Computed values

At the PBEsol+SOC + Landauer transport level, Ti at the Σ11 (113)[1-10] symmetric tilt grain boundary in fcc Ir (dopant on Ir site, 8.16 dopant atoms/nm²) (remark: the same calculation in r2SCAN missed its lab check on pure metals' clean boundaries; the solute hardly binds there; the solute's site lies off the boundary plane; may not be converged) shows an excess specific resistance relative to the clean boundary of 0.904 fΩ m², a specific resistance of 1.23 fΩ m², a mean reflection coefficient for electrons of 70.5 % and a G/A (Landauer) of 0.5719 ×10¹⁵ S/m².
According to r2SCAN + Landauer transport, Mg at a (10-12)[1-210] STGB in hcp Ru (dopant on Ru site, 5.84 dopant atoms/nm²) (remark: this method missed its lab check on pure metals' clean boundaries; may not be converged) has an excess specific resistance relative to the clean boundary of 0.352 fΩ m², a specific resistance of 0.897 fΩ m², a mean reflection coefficient for electrons of 61.0 % and a G/A (Landauer) of 0.6801 ×10¹⁵ S/m².
At the r2SCAN + Landauer transport level, the W impurity in a Σ3(110) twist boundary of BCC Mo (dopant on Mo site, 2.37 dopant atoms/nm²) (remark: this method missed its lab check on pure metals' clean boundaries; the solute hardly binds there; the solute's site lies off the boundary plane; may not be converged) shows an excess specific resistance relative to the clean boundary of 0.006 fΩ m², a specific resistance of 0.766 fΩ m², a mean reflection coefficient for electrons of 47.0 % and a G/A (Landauer) of 0.6135 ×10¹⁵ S/m².
According to LAK + Landauer transport, B_i at the Σ3 (112)[1-10] STGB in CsCl-type NiAl (solute concentration per unit boundary area: 1.24 nm⁻²) (remark: the same calculation in r2SCAN missed its lab check on pure metals' clean boundaries; may not be converged) has an excess specific resistance relative to the clean boundary of 0.104 fΩ m², a specific resistance of 0.410 fΩ m², a mean reflection coefficient for electrons of 30.0 % and a G/A (Landauer) of 0.7317 ×10¹⁵ S/m².
At the PBEsol + Landauer transport level, C at the asymmetric 52.2° grain boundary (3 -4 0)/(2 -11 10) (Σ75) in fcc Cu (lowest arrangement found, 2.09 solute atoms per nm²) (remark: the same calculation in r2SCAN missed its lab check on pure metals' clean boundaries; may depend on the cell's size; may not be converged) shows an excess specific resistance relative to the clean boundary of 0.111 fΩ m², a specific resistance of 0.307 fΩ m², a mean reflection coefficient for electrons of 26.4 % and a G/A (Landauer) of 0.8605 ×10¹⁵ S/m².
According to LAK + Landauer transport, Ru substituting for Al at the Σ5 (310)[001] symmetric tilt grain boundary in CsCl-type RuAl (3.55 solute atoms per nm²) (remark: the same calculation in r2SCAN missed its lab check on pure metals' clean boundaries; may not be converged) has an excess specific resistance relative to the clean boundary of 0.15 fΩ m², a specific resistance of 2.72 fΩ m², a mean reflection coefficient for electrons of 78.0 % and a G/A (Landauer) of 0.2864 ×10¹⁵ S/m².
According to PBEsol + Landauer transport, O at the Σ5 (210)[001] symmetric tilt grain boundary of Rh (fcc) (interstitial site, solute coverage 6.19 atoms/nm²) (remark: the same calculation in r2SCAN missed its lab check on pure metals' clean boundaries; may not be converged) has an excess specific resistance relative to the clean boundary of 0.187 fΩ m², a specific resistance of 0.504 fΩ m², a mean reflection coefficient for electrons of 54.1 % and a G/A (Landauer) of 1.074 ×10¹⁵ S/m².
According to PBEsol + Landauer transport, Mg substitutionals on Si sites at the (011) TB in C54 TiSi2 (0.88 at./nm² of solute, a < b < c) (remark: the same calculation in r2SCAN missed its lab check on pure metals' clean boundaries; the solute hardly binds there; the solute's site lies off the boundary plane; may not be converged) has an excess specific resistance relative to the clean boundary of 0.147 fΩ m², a specific resistance of 0.930 fΩ m², a mean reflection coefficient for electrons of 36.2 % and a G/A (Landauer) of 0.3897 ×10¹⁵ S/m².